Relaxed structures from a DFT study of the reaction dmap* → CH3N(CH3)CH2C(CH3)O* + H* on Al/Ni-terminated NiAl(110) precovered with 2.4 dmap per nm²

They can include metastable forms and reference structures, such as a clean host or a free molecule. Learned potentials proposed many of the starting structures, and made any amorphous part.

A slab (Al56C20H48N4Ni56O4), relaxed in rev-vdW-DF2 with the first 56 atoms held:
188
Lattice="14.112 0 0 -4.704 11.6418 0 0 0 27.5" pbc="T T F"
Ni 0 0 6
Ni 7.056 0 6
Al 4.704 0.832 6
Al 11.76 0.832 6
Ni 2.352 1.663 6
Ni 9.408 1.663 6
Al 0 2.495 6
Al 7.056 2.495 6
Ni 4.704 3.326 6
Ni 11.76 3.326 6
Al 2.352 4.158 6
Al 9.408 4.158 6
Ni 0 4.989 6
Ni 7.056 4.989 6
Al -2.352 5.821 6
Al 4.704 5.821 6
Ni 2.352 6.652 6
Ni 9.408 6.652 6
Al 0 7.484 6
Al 7.056 7.484 6
Ni -2.352 8.316 6
Ni 4.704 8.316 6
Al 2.352 9.147 6
Al 9.408 9.147 6
Ni 0 9.979 6
Ni 7.056 9.979 6
Al -2.352 10.81 6
Al 4.704 10.81 6
Ni 3.528 0 8.037
Ni 10.584 0 8.037
Al 1.176 0.832 8.037
Al 8.232 0.832 8.037
Ni 5.88 1.663 8.037
Ni 12.936 1.663 8.037
Al 3.528 2.495 8.037
Al 10.584 2.495 8.037
Ni 1.176 3.326 8.037
Ni 8.232 3.326 8.037
Al -1.176 4.158 8.037
Al 5.88 4.158 8.037
Ni 3.528 4.989 8.037
Ni 10.584 4.989 8.037
Al 1.176 5.821 8.037
Al 8.232 5.821 8.037
Ni -1.176 6.652 8.037
Ni 5.88 6.652 8.037
Al 3.528 7.484 8.037
Al 10.584 7.484 8.037
Ni 1.176 8.316 8.037
Ni 8.232 8.316 8.037
Al -1.176 9.147 8.037
Al 5.88 9.147 8.037
Ni -3.528 9.979 8.037
Ni 3.528 9.979 8.037
Al 1.176 10.81 8.037
Al 8.232 10.81 8.037
Ni 0 0 10.041
Al 11.767 0.842 10.046
Al -0.003 2.493 9.971
Al 7.063 2.5 10.038
Ni 11.755 3.324 10.015
Al 9.41 4.176 10.047
Ni 7.062 5.007 9.997
Al 7.059 7.504 10.036
Ni -0.006 9.968 10.031
Al 4.702 10.798 10.032
Ni 2.363 11.639 10.028
Al 4.722 0.808 10.069
Ni 2.368 1.674 10.06
Ni 9.419 1.664 10.118
Ni 4.682 3.306 10.112
Al 2.354 4.163 10.065
Ni 0.01 5.001 10.059
Al 4.686 5.811 10.096
Al 11.752 5.825 10.065
Ni 9.426 6.681 10.084
Al -0.009 7.474 10.059
Ni -2.376 8.303 10.073
Ni 4.668 8.286 10.081
Al 2.333 9.123 10.072
Al 9.408 9.157 10.062
Ni 7.07 10.018 10.063
Al -2.348 10.803 10.055
Ni 2.352 6.633 10.213
Ni 12.996 1.708 11.893
Ni 1.057 3.283 11.873
Ni 8.247 3.342 11.937
Ni 5.931 6.664 11.946
Ni 3.526 9.992 11.934
Ni 5.971 11.533 11.913
Ni 5.947 1.665 11.965
Ni 3.434 5.03 12.025
Ni 10.561 5.02 11.987
Ni -1.214 6.664 11.988
Ni 1.132 8.261 11.987
Ni 8.25 8.345 11.956
Ni -3.547 9.965 11.97
Ni -1.168 11.593 11.99
Al 1.199 0.808 12.118
Al -1.237 4.168 12.125
Al 5.943 4.178 12.122
Al 5.904 9.121 12.117
Al 8.264 0.829 12.227
Al 3.575 2.38 12.204
Al 10.607 2.534 12.211
Al 8.225 5.83 12.162
Al -1.181 9.132 12.177
Al 1.188 10.794 12.184
Al 1.078 5.771 12.492
Al 3.549 7.511 12.513
Al 8.271 10.838 12.468
Al 10.547 7.514 12.664
O 9.999 1.113 13.42
O 3.528 3.608 13.548
O 3.592 7.523 14.292
O 10.273 7.58 14.416
H 12.254 1.679 14.523
H 1.973 2.803 14.648
H 0.336 0.963 14.679
H 0.077 3.472 14.687
N 1.082 5.352 14.742
H 3.173 10.161 14.692
N 8.078 11.292 14.67
C 10.359 0.677 14.764
C 2.838 3.479 14.804
H -0.98 4.898 14.822
H 6.46 6.954 14.755
H 5.177 8.713 14.827
H 5.317 11.273 14.837
H 10.607 4.954 14.857
H -0.112 7.08 14.945
C 11.866 0.779 15.035
H 6.734 9.682 14.992
H -3.976 10.867 14.979
H 3.157 5.579 15.098
H 1.646 7.351 15.106
H -1.38 9.003 15.102
H 8.462 9.268 15.133
C 0.011 0.035 15.174
C -0.026 4.462 15.15
H -2.038 6.92 15.178
C 4.216 8.341 15.247
C 2.37 4.838 15.304
H 4.158 1.873 15.395
C 0.821 6.677 15.355
C 7.704 10.035 15.356
H 8.514 1.528 15.509
C 11.005 6.994 15.466
C 3.356 9.559 15.597
H 9.933 2.587 15.712
H 7.073 5.556 15.653
C 9.586 1.542 15.754
C 3.801 2.834 15.795
C 10.507 5.577 15.762
C 6.566 6.527 15.764
H 4.668 3.492 15.949
H 9.442 5.6 16.039
H 2.377 9.244 15.993
H -1.29 10.523 16.009
H 11.988 0.936 16.126
C -1.494 9.445 16.103
H -0.042 0.208 16.266
H -0.037 4.364 16.253
H 2.236 4.78 16.404
N 5.266 6.328 16.382
H 7.227 7.197 16.368
H 3.845 10.189 16.358
H 0.728 6.572 16.454
C 4.519 7.566 16.538
H 7.649 10.197 16.451
H 11.078 5.112 16.584
N -2.847 9.246 16.592
C 10.9 7.843 16.738
H 9.719 1.167 16.78
H 3.309 2.654 16.765
H -0.722 9.002 16.778
H 3.559 7.319 17.026
H 9.852 7.807 17.088
H 5.056 8.269 17.227
H 5.939 4.711 17.541
H -2.587 7.349 17.526
C 5.403 5.663 17.666
H -2.836 11.025 17.707
C -3.056 9.955 17.841
H 4.409 5.45 18.09
H 10.008 9.851 18.162
H 5.968 6.279 18.406
H -2.408 9.574 18.666
